Calculated properties

Q: What does rVV10 give for trigonal Nb1 Pt2 S3 Se3 [P3m1, trigonal]?
A: The bulk modulus B is 48 GPa.

Task: estimate the DFT (PBEsol) result for tetragonal Cu1 Mg3 Pt2 [P4/mmm, tetragonal].
Answer: bulk modulus B 108 GPa

Q: What does OFR2 give for tetragonal Hf2 Ru3 Zr1 [P4/mmm, tetragonal] (remark: doubtful: it includes the strain energy of another functional's geometry)?
A: The ΔEf is -0.76 eV atom⁻¹.

Q: What does r2SCAN meta-GGA give for tetragonal As1 B2 N1 [P-4m2, tetragonal] (uniaxial [001] strain of -0.8%) (remark: without LO-TO splitting)?
A: The maximum zone-center phonon frequency (no LO-TO splitting) is 865 1/cm.

Q: What does DFT (PBEsol) give for orthorhombic Sn1 Ta1 V2 [Cmcm, orthorhombic] (under biaxial strain of -2.25% in the (001) plane)?
A: The atomic volume is 15.4 A^3/atom.

Task: estimate the PBEsol+U result for monoclinic F6 Li1 Ta1 [C2/m, monoclinic].
Answer: theoretical electronic band gap 6.31 eV

Task: estimate the DFT (PBEsol) result for Ta3InC [Cmcm].
Answer: density of states N(E) averaged over approximately EF ± 0.2 eV 0.464 states/eV per atom

Task: estimate the DFT-LDA result for tetragonal Ir1 Rh2 [I4/mmm, tetragonal].
Answer: theoretical electronic band gap 0.00 eV

Task: estimate the HSE06 hybrid DFT result for cubic Cu1 Lu1 Pd1 Sn1 [F-43m, cubic].
Answer: bulk modulus B 109 GPa

Task: estimate the MACE-MPA-0+D3(BJ) (machine-learned potential) result for antimonselite (Sb2Se3) (uniaxial [001] strain of +2%).
Answer: strain-induced change in total energy 1.178 meV/atom and longitudinal stress in uniaxial tension (+) or compression (−) 0.680 GPa

Q: What does r2SCAN meta-GGA give for Na2Rh [Fm-3m] (at 2 GPa) (remark: doubtful: the run may have ended in a false, metastable or unconverged electronic or spin state)?
A: The density of states N(E) averaged over approximately EF ± 0.2 eV is 1.586 states/eV per atom, the avg. Fermi velocity vF is 1.478 10⁵ m/s, the electron spin polarization in an energy window around EF is -70.44 % and the maximum site-projected spin moment is 0.645 Bohr magnetons.

Q: What does DFT (PBEsol) give for Th2NAsO [P3m1] (+1% biaxial strain in the (0001) plane) (remark: doubtful)?
A: The static dielectric constant κ is 26.3.

Task: estimate the DFT (PBEsol) result for CaAgRhH6 [F-43m] (+0.75% uniaxial strain along [001]).
Answer: atomic volume 9.2 A^3/atom

Task: estimate the MEAM (force field) result for fluorite-type PtAl2 [Fm-3m, cubic] (uniaxial [111] strain of -2.4%) (remark: without LO-TO splitting).
Answer: maximum zone-center phonon frequency (no LO-TO splitting) 420 1/cm

Task: estimate the mBJ result for orthorhombic Al1 As2 In3 Sb2 [Cmm2, orthorhombic] (uniaxial [010] strain of +1%).
Answer: theoretical electronic band gap 0.52 eV

Q: What does vdW-DF3-opt1 give for RbK4AuSb2 [R-3m]?
A: The hole eff. mass (directional harmonic avg.) is 0.735 mₑ.